HSE06 predicts that oxygen vacancy in amorphous In–Ga–Zn–O (In:Ga:Zn = 2:3:1) (average over samples) (remark: a learned potential made the glass; not checked against measurements; the RPA puts such levels lower in energy) has a transition level below conduction band (+2/0, between each charge's most stable site) of -0.16 eV.